Task: estimate the PET-OMat-S (machine-learned potential) result for NaAg2BiBr6 (space group No. 146).
Answer: shear modulus (Hill average) 4.74 GPa, Young's modulus (Hill average) 13.29 GPa, elastic constant C11 29.77 GPa, elastic constant C12 20.27 GPa, elastic constant C13 18.31 GPa and elastic constant C33 30.05 GPa

Q: What does PET-OMAD-S (machine-learned potential) give for Cu4SnTe4 (space group No. 121)?
A: The shear modulus (Hill average) is 12.48 GPa, the Young's modulus (Hill average) is 34.70 GPa, the elastic constant C11 is 57.25 GPa, the elastic constant C12 is 46.57 GPa, the elastic constant C13 is 47.31 GPa and the elastic constant C33 is 87.40 GPa.

Q: What does SevenNet-l3i5 (machine-learned potential) give for TaNb2V2N5 (space group No. 156)?
A: The shear modulus (Hill average) is 68.28 GPa, the Young's modulus (Hill average) is 189.3 GPa, the elastic constant C11 is 433.0 GPa, the elastic constant C12 is 242.9 GPa, the elastic constant C13 is 104.3 GPa and the elastic constant C33 is 736.8 GPa.

Task: estimate the PET-MAD-S 1.6 (machine-learned potential) result for Cd2Ge2AsP3 (space group No. 5).
Answer: shear modulus (Hill average) 33.21 GPa, Young's modulus (Hill average) 85.65 GPa, highest zone-centre vibration of the computed cell 365.4 cm⁻¹, energy of mixing from CdGeP2 and CdGeAs2 in the I-42d structure 2.084 meV/atom, Poisson's ratio (Hill average) 0.290 and longitudinal speed of sound in a polycrystal 4.820 km/s

Q: What does SevenNet-0 (machine-learned potential) give for CdNiC2O6 (space group No. 148)?
A: The shear modulus (Hill average) is 35.48 GPa, the Young's modulus (Hill average) is 95.21 GPa, the elastic constant C11 is 195.9 GPa, the elastic constant C12 is 100.5 GPa, the elastic constant C13 is 71.46 GPa and the elastic constant C33 is 99.22 GPa.

Q: What does PET-OMAD-S (machine-learned potential) give for SnHfSi2O8 (space group No. 35)?
A: The shear modulus (Hill average) is 130.8 GPa, the Young's modulus (Hill average) is 330.4 GPa, the Poisson's ratio (Hill average) is 0.263, the longitudinal speed of sound in a polycrystal is 7.800 km/s, the transverse speed of sound in a polycrystal is 4.422 km/s and the elastic Debye temperature is 680.4 K.

Task: estimate the MACE-MPA-0 (machine-learned potential) result for GaSbO4 (gallium antimonate) (space group No. 13).
Answer: shear modulus (Hill average) 90.20 GPa, Young's modulus (Hill average) 232.1 GPa, Poisson's ratio (Hill average) 0.286, longitudinal speed of sound in a polycrystal 6.848 km/s, transverse speed of sound in a polycrystal 3.746 km/s and elastic Debye temperature 559.2 K

Q: What does PET-OMat-S (machine-learned potential) give for LiPtH (space group P4/mmm)?
A: The shear modulus (Hill average) is 48.78 GPa, the Young's modulus (Hill average) is 126.4 GPa, the elastic constant C11 is 346.4 GPa, the elastic constant C12 is 78.71 GPa, the elastic constant C13 is 33.21 GPa and the elastic constant C33 is 107.0 GPa.

Task: estimate the PET-MAD-S 1.6+D3(BJ) (machine-learned potential) result for K2ThSnSe3S (space group No. 6).
Answer: shear modulus (Hill average) 24.34 GPa, Young's modulus (Hill average) 59.71 GPa, highest zone-centre vibration of the computed cell 246.9 cm⁻¹, energy of mixing from K2ThSnSe4 and K2ThSnS4 in the P2/m structure -2.680 meV/atom, Poisson's ratio (Hill average) 0.226 and longitudinal speed of sound in a polycrystal 3.760 km/s

Q: What does DFT-r2SCAN give for Sr2AgCuSe4 (space group C2/m)?
A: The shear modulus (Hill average) is 15.02 GPa, the Young's modulus (Hill average) is 40.31 GPa, the Poisson's ratio (Hill average) is 0.342, the longitudinal speed of sound in a polycrystal is 3.514 km/s, the transverse speed of sound in a polycrystal is 1.723 km/s and the elastic Debye temperature is 191.6 K.

Q: What does EAM (force field) give for Mo2Co5NiAl4 (space group I4/mmm) (remark: doubtful: it relaxed to a cell whose proportions differ from the given one's by over 8%)?
A: The shear modulus (Hill average) is 34.02 GPa, the Young's modulus (Hill average) is 92.55 GPa, the highest zone-centre vibration of the computed cell is 306.0 cm⁻¹, the energy of mixing from MoNi3Al2 and MoCo3Al2 in the P4/mmm structure is -1.333 meV/atom, the Poisson's ratio (Hill average) is 0.360 and the longitudinal speed of sound in a polycrystal is 4.879 km/s.

Q: What does DFT-HSE06 give for PdCuMg2 (space group P4/mmm)?
A: The shear modulus (Hill average) is 33.03 GPa, the Young's modulus (Hill average) is 87.32 GPa, the elastic constant C11 is 141.2 GPa, the elastic constant C12 is 30.74 GPa, the elastic constant C13 is 71.94 GPa and the elastic constant C33 is 104.0 GPa.

Task: estimate the DFT-PBEsol result for ordered In0.8Al0.2N (space group No. 44).
Answer: shear modulus (Hill average) 61.89 GPa, Young's modulus (Hill average) 162.6 GPa, highest zone-centre vibration of the computed cell 664.3 cm⁻¹, Poisson's ratio (Hill average) 0.314, Vickers hardness (empirical estimate) 9.345 GPa and longitudinal speed of sound in a polycrystal 5.954 km/s

Task: estimate the PET-OMAD-S (machine-learned potential) result for Al2PAs (space group C2/m).
Answer: shear modulus (Hill average) 33.16 GPa, Young's modulus (Hill average) 85.43 GPa, Poisson's ratio (Hill average) 0.288, Vickers hardness (empirical estimate) 5.007 GPa, longitudinal speed of sound in a polycrystal 6.120 km/s and transverse speed of sound in a polycrystal 3.338 km/s

Task: estimate the DFT-PBEsol result for Au5AgGa (space group No. 123).
Answer: shear modulus (Hill average) 20.96 GPa, Young's modulus (Hill average) 59.89 GPa, elastic constant C11 163.3 GPa, elastic constant C12 135.4 GPa, elastic constant C13 129.4 GPa and elastic constant C33 147.8 GPa

Q: What does PET-OMat-S (machine-learned potential) give for V6WO12 (space group No. 148)?
A: The shear modulus (Hill average) is 75.62 GPa, the Young's modulus (Hill average) is 199.1 GPa, the elastic constant C11 is 278.8 GPa, the elastic constant C12 is 146.7 GPa, the elastic constant C13 is 112.2 GPa and the elastic constant C33 is 325.8 GPa.